Simulation summary

| Compound | Space group | Theory | Remark | Mixing enthalpy with respect to R-3m PtAuAg2 and R-3m PtAuMg2 [meV per atom] |
|---|---|---|---|---|
| Ag7Au4MgPt4 | R3m | WC | doubtful: it includes the strain energy of another functional's geometry | -28.86 |